optB88-vdW//r2SCAN+rVV10 gives dichlorobis(cyclopentadienyl)hafnium adsorbed on a full inhibitor layer of acetic acid (bound by AcOH + NH2* → C2H3O2* + NH3; 4.3 per nm²) on amorphous Si$_3$N$_4$ with 4.3 NH$_2$ and 4.3 NH per 100 Å² of surface (simulation cell cross-section 1.16 nm²) (remark: not checked against measurements; one patch of a glass that a learned potential made; the slab has a lower form) a molecular adsorption energy (negative if bound) of -1.12 eV.
r2SCAN+rVV10 gives Mo(CO)6 adsorbed on amorphous SiO$_2$ surface with a Si-CH$_3$ density of 4.1 nm⁻² (simulation cell cross-section 1.45 nm²) (remark: not checked against measurements; one patch of a glass that a learned potential made; the slab may have a lower form) a molecular adsorption energy (negative if bound) of -0.55 eV.
rev-vdW-DF2//r2SCAN+rVV10 predicts that bis(cyclopentadienyl)dimethylhafnium adsorbed on a full inhibitor layer of butanal (bound by butanal → C4H7O* + ½ H2; 4.0 per nm²), less one molecule per cell, on clean W(110) (simulation cell cross-section 1.48 nm²) (remark: not checked against measurements) has a molecular adsorption energy (negative if bound) of -0.76 eV.
optB88-vdW//r2SCAN+rVV10 gives (diisopropylamino)silane adsorbed on bare Ru(0001) (1.01 nm² cell) (remark: not checked against measurements; a lower, reacted state exists) a molecular adsorption energy (negative if bound) of -0.94 eV.